Simulation summary

1. β-Si3N4(0001) with 6.0 NH2 and 6.0 NH per nm², reaction N-H* + Ge(NMe2)4 → N-Ge(NMe2)3* + HNMe2 (first ligand exchange), 1.50 nm² cell: r2SCAN+rVV10 saddle-point distance R(H···N) of the bond formed in the reaction 1.08 angstrom, saddle-point distance R(Ge···N) of the bond formed in the reaction 2.38 angstrom, TS bond length of the scissile N-H bond 1.68 angstrom, TS bond length of the scissile Ge-N bond 2.07 angstrom